monoclinic BaAmP2O8 (C2/c, No. 15) by r²SCAN => calculated electronic band gap 0.58 eV
C12H38B4N2O6 (P-1) by HSE06 => calculated electronic band gap 7.19 eV
monoclinic RbNiC2O6 (C2/c, No. 15) by HSE06 => calculated electronic band gap 0.00 eV
monoclinic PbCoSe2O8 (C2/m, No. 12) by HSE06 => calculated electronic band gap 4.32 eV
C6H24N4O8 (P-1) by HSE06 => calculated electronic band gap 6.18 eV
monoclinic Zn3AsAt3 (Pm, No. 6) by HSE06 => calculated electronic band gap 1.86 eV
tetragonal YGeS (I4/mmm, No. 139) by r²SCAN => calculated electronic band gap 0.00 eV
tetragonal AgNbHf (P4/nmm, No. 129) by r²SCAN => calculated electronic band gap 0.00 eV
triclinic C12H14O2 (P-1, No. 2) by HSE06 => calculated electronic band gap 5.68 eV
tetragonal AlIr2Mg (P4/mmm, No. 123) by r²SCAN => calculated electronic band gap 0.00 eV
triclinic CoCu2SeO6 (P-1, No. 2) by HSE06 => calculated electronic band gap 1.97 eV
rhombohedral AuCa2N (R3m, No. 160) by HSE06 => calculated electronic band gap 0.99 eV
C2HO2Cl3 (P21/c) by HSE06 => calculated electronic band gap 6.07 eV
orthorhombic Hf(CN2)2 (hafnium carbodiimide) (Pbcn, No. 60) by HSE06 => calculated electronic band gap 3.86 eV
Ag3NpI2Cl6 (C2/m) by HSE06 => calculated electronic band gap 0.00 eV
monoclinic Pu2CsF8 (C2/m, No. 12) by HSE06 => calculated electronic band gap 0.35 eV
Pt2IrTe6 (C2/m) by r²SCAN+rVV10 => calculated electronic band gap 0.00 eV
CH5NTeZn (Pbca) by HSE06 => calculated electronic band gap 3.88 eV
NaBiB2O5 (C2) by HSE06 => calculated electronic band gap 5.44 eV
triclinic C8H11Cl2NPtSe (P-1, No. 2) by HSE06 => calculated electronic band gap 3.81 eV
tetragonal Ga4ZnPt3Sr2 (P-4m2, No. 115) by r²SCAN => calculated electronic band gap 0.00 eV
monoclinic C11H16Ag4I4N4 (P2/c, No. 13) by HSE06 => calculated electronic band gap 3.56 eV
tetragonal Zn4Ho8Ba5O21 (I4/m, No. 87) by HSE06 (remark: 4f levels left out) => calculated electronic band gap 4.90 eV
monoclinic BaPaP2O8 (C2/c, No. 15) by HSE06 => calculated electronic band gap 3.35 eV
tetragonal CuLiCs2Cl6 (I4/mmm, No. 139) by HSE06 => calculated electronic band gap 1.40 eV
tetragonal GaZn3Ir4 (I4/mmm, No. 139) by r²SCAN => calculated electronic band gap 0.00 eV
NiPd9Pt2 (P4/mmm) by HSE06 => calculated electronic band gap 0.00 eV
CsNaHfO3 (Cmcm) by HSE06 => calculated electronic band gap 5.41 eV
TiCoPtAl (F-43m) by HSE06 => calculated electronic band gap 0.00 eV
CaInTaO5 (C2/c) by r²SCAN => calculated electronic band gap 3.20 eV
cubic Cd3CaF8 (Pm-3m, No. 221) by HSE06 => calculated electronic band gap 5.77 eV
monoclinic WZrCa2O6 (P2_1/c, No. 14) by r²SCAN+U => calculated electronic band gap 1.64 eV